compound & space group & theory & theoretical band gap [eV] \\
\hline
Ba2NiCuAs2 & P-6m2 & DFT-r2SCAN & 0.00 \\